DFT results

We ran DD-RSH-CAM on interstitial hydrogen in SrMgGe [Pnma] and found that its (0/1−) defect level above the top of the valence band is 0.00 eV and its (0/1−) defect level below the bottom of the conduction band is 0.30 eV.